Within HSE06 hybrid DFT, Zn4AuBa5 (P4/mmm) is found to have an average volume per atom of 35 Å^3/atom.